[RPBE on rescaled r²SCAN geometries] HfSi2 [Cmcm, No. 63], unsupported 2.43-nm-thick nanosheet with (010) faces, made, slab of 16 atomic layers cleaved to leave Si 2.10 Å above the underlying Hf plane on each face (remark: this method missed its lab check on elements' work functions): work function = 5.14 eV
[rev-vdW-DF2] adsorbed layer of OH on Al-terminated NiAl(100), slab area 1.0 × 10⁻¹⁴ cm² per cell: work function (8.0 per nm²) = 2.99 eV, mean Bader charge per adsorbate (8.0 per nm²) = -0.91 e, work function (10.0 per nm²) = 3.84 eV, mean Bader charge per adsorbate (10.0 per nm²) = -0.87 e, work function (12.1 per nm²) = 3.66 eV, mean Bader charge per adsorbate (12.1 per nm²) = -0.87 e
[rev-vdW-DF2//r²SCAN+rVV10] W (100) surface, no adsorbates, periodic surface cell, 0.80 nm² in area (remark: r2SCAN+rVV10's magnetism here may be an artefact): work function = 4.57 eV
[RPBE on rescaled r²SCAN geometries] RuAl [Pm-3m], free-standing 4.01 nm thick (110) film, 19 atomic layers (remark: this method missed its lab check on elements' work functions): work function = 4.59 eV
[r²SCAN+rVV10] clean Nb(110) surface after uptake of 1.1 O atoms/nm², periodic surface cell, 0.92 nm² in area (remark: this method missed its lab check on level shifts): work function = 4.60 eV, change in work function from the unmodified surface = -0.09 eV
[rev-vdW-DF2] overlayer of Cl adatoms on the Al/Cu-terminated θ-phase CuAl2(101) surface, slab area 1.41 × 10⁻¹⁴ cm² per cell (remark: the surface itself rearranges): work function (7.1 per nm²) = 5.25 eV, mean Bader charge per adsorbate (7.1 per nm²) = -0.76 e, work function (8.5 per nm²) = 5.47 eV, mean Bader charge per adsorbate (8.5 per nm²) = -0.75 e, work function (9.9 per nm²) = 5.25 eV, mean Bader charge per adsorbate (9.9 per nm²) = -0.76 e
[r²SCAN+rVV10] initially bare Rh(111), after adsorbing 5.4 Br per nm², 0.75 nm² cell (remark: r2SCAN+rVV10's magnetism here may be an artefact; this method missed its lab check on level shifts): work function = 4.83 eV, change in work function from the unmodified surface = -0.42 eV
[RPBE on rescaled r²SCAN geometries] Os2Al3 [I4/mmm, No. 139], unsupported 2.83-nm-thick nanosheet with (001) faces, made, slab of 20 atomic layers cleaved to leave Al 1.26 Å above the underlying Os plane on each face (remark: this method missed its lab check on elements' work functions): work function = 3.16 eV
[PBEsol on rescaled r²SCAN geometries] TaSi2 [P6222, No. 180], freestanding [0001]-oriented nanowire, 0.47 nm in diameter,, 8 atoms/cell, cell formula Ta3Si5 (remark: this method missed its lab check on elements' work functions): work function = 4.48 eV
[rev-vdW-DF2] P(CH3)3-covered Al/Cu-terminated η2-CuAl(001) surface (axes b < c < a), slab area 1.23 × 10⁻¹⁴ cm² per cell: work function (0.8 per nm²) = 3.12 eV, mean Bader charge per adsorbate (0.8 per nm²) = -0.09 e, work function (1.6 per nm²) = 2.55 eV, mean Bader charge per adsorbate (1.6 per nm²) = -0.14 e, work function (2.4 per nm²) = 2.15 eV, mean Bader charge per adsorbate (2.4 per nm²) = -0.17 e
[rev-vdW-DF2] an adlayer of Cp on Al-terminated Ni2Al3(10-11), 1.93 nm² cell: work function (0.5 per nm²) = 3.84 eV, mean Bader charge per adsorbate (0.5 per nm²) = -1.92 e, work function (1.0 per nm²) = 3.82 eV, mean Bader charge per adsorbate (1.0 per nm²) = -1.93 e, work function (1.6 per nm²) = 3.86 eV, mean Bader charge per adsorbate (1.6 per nm²) = -1.89 e
[r2SCAN] Al3Ir [P63/mmc, No. 194], unsupported 0.83-nm-thick nanosheet with (10-10) faces, made, 7 atomic layers, symmetric Al termination (remark: this method missed its lab check on elements' work functions): work function = 4.22 eV